{"compound": "Ti2CrZn", "space_group": "P4/mmm", "system": "(110) surface, 4.3 Å thin film", "method": "HSE06 hybrid DFT", "remark": "doubtful: it includes the strain energy of another functional's geometry", "surface energy [J/m²]": 2.2}